{"compound": "orthorhombic AgTlSe(010)", "space_group": "Pnma", "system": "thickness t = 4.6 Å", "method": "r2SCAN", "CBM depth below vacuum [eV]": 2.87}
{"compound": "rhombohedral BaZrO2(11-20)", "space_group": "R3m", "system": "thickness t = 5.6 Å", "method": "RPBE", "CBM depth below vacuum [eV]": 1.89}
{"compound": "tetragonal LaPt2Si2", "space_group": "P4/nmm", "method": "PBE", "E_f [eV/atom]": -1.09}
{"compound": "orthorhombic ordered Ga0.5Al0.5N", "space_group": "Pmc21", "system": "Mg-on-Al substitution (Mg_Al), site fraction 1/8", "method": "PBE", "ΔE_sub [eV]": 3.10}
{"compound": "trigonal CaH12O6Br2", "space_group": "P321", "system": "neutral vacant Br site (Va_Br), 42-atom supercell, elemental reference states", "method": "PBEsol", "E_f [eV]": 3.98}
{"compound": "MgZn3O4", "space_group": "Amm2", "system": "(010) surface, 7.9 Å film", "method": "PBE", "CBM depth below vacuum [eV]": 5.76}
{"compound": "trigonal InAl2As2P", "space_group": "P3m1", "method": "PET-OMat-S (machine-learned potential)", "mean atomic volume [Å³ per atom]": 24.4}
{"compound": "trigonal Hf3Se5S", "space_group": "P31m", "method": "r2SCAN+D3(BJ)", "mean atomic volume [Å³ per atom]": 24.7}
{"compound": "Sb3As4P", "space_group": "R3m", "method": "MACE-MPA-0 (machine-learned potential)", "remark": "doubtful: it relaxed to a cell whose proportions differ from the given one's by over 8%", "K0 [GPa]": 39}
{"compound": "HfWO4", "space_group": "P21", "system": "(100) surface, 9.8 Å film", "method": "PBEsol", "mean nearest-neighbour distance [Å]": 2.002, "z_max − z_min of the slab's atomic positions [Å]": 9.039, "min. internuclear distance [Å]": 1.890}
{"compound": "zinc blende cadmium sulfide(110)", "system": "thickness t = 8.3 Å", "method": "PW91", "remark": "doubtful: it includes the strain energy of another functional's geometry", "surface energy γ [J/m²]": 0.35}
{"compound": "TaWN2", "space_group": "Imm2", "system": "(100) surface, 5.8 Å film", "method": "r2SCAN", "work function Φ [eV]": 4.62}
{"compound": "tetragonal dicobalt boride(101)", "space_group": "I4/mcm", "system": "thickness t = 4.8 Å", "method": "PBE", "density of electronic states g(E) within roughly 0.2 eV on either side of the Fermi level [states/eV per atom]": 1.254, "degree of spin polarisation around EF [%]": -64.76, "maximum local spin moment [Bohr magnetons]": 1.195}
{"compound": "CsTlSnCl6", "space_group": "F-43m", "method": "r2SCAN+rVV10", "ΔH_mix relative to Tl2SnCl6 (Fm-3m) and Cs2SnCl6 (Fm-3m) [meV atom⁻¹]": 5.821}
{"compound": "alpha-sodium aluminate", "space_group": "R-3m", "system": "biaxially strained by +1.2% in the ordered crystal's own (0001) plane", "method": "PBE+D3(BJ)", "calculated max. energy gap near EF [eV]": 4.541, "calculated HOMO-LUMO energy gap ΔEHL [eV]": 4.541}
{"compound": "rhombohedral ordered ZnS0.25Se0.75(11-20)", "space_group": "R3m", "system": "thickness t = 3.9 Å", "method": "SevenNet-l3i5+D3(BJ) (machine-learned potential)", "surface energy γ [J/m²]": 0.52}
{"compound": "tetragonal gallium arsenide", "space_group": "I-4m2", "system": "(001) biaxial strain, ε∥ = -3%", "method": "PBEsol", "unit cell dimension a [Å]": 3.883}
{"compound": "cubic Si4GeC3", "space_group": "P-43m", "system": "neutral Si on the Ge site (Si_Ge), 32-atom supercell, elemental reference states", "method": "PBE", "E_f [eV]": -0.47}
{"compound": "orthorhombic RuMnO4", "space_group": "Cmmm", "method": "MACE-MPA-0 (machine-learned potential)", "K0 [GPa]": 104}
{"compound": "MgTiO3", "space_group": "R32", "method": "PBEsol", "electron effective mass [m₀]": 2.09}
{"compound": "α-molybdenum disilicide", "space_group": "I4/mmm", "method": "LDA", "density of electronic states g(E) within roughly 0.4 eV on either side of the Fermi level [states/eV per atom]": 0.132}
{"compound": "monoclinic arsenic triselenide", "space_group": "C2/m", "system": "freestanding sheet, 1L nanosheet", "method": "rev-vdW-DF2", "remark": "doubtful: it includes the strain energy of another functional's geometry", "E_f [eV/atom]": -0.03}
{"compound": "tetragonal ordered Al0.5Ga0.5As(100)", "space_group": "P-4m2", "system": "thickness t = 6.1 Å", "method": "LDA", "ionisation energy [eV]": 5.29}
{"compound": "trigonal Ga2AlPAs2(11-20)", "space_group": "P3m1", "system": "thickness t = 5.9 Å", "method": "PBEsol+D3", "CBM depth below vacuum [eV]": 4.94}